Calculated properties

F impurity at the bcc-W Σ13(510)[001] STGB (W substitutional site, 0.8 Å off the boundary plane, 1 solute/0.77 nm²) was studied in DFT (r2SCAN) (remark: this method missed its lab check; the solute relaxes over 1 Å off that site), where its solute segregation energy, referenced to a substitutional site in bulk W (negative values favour segregation) equals -3.56 eV.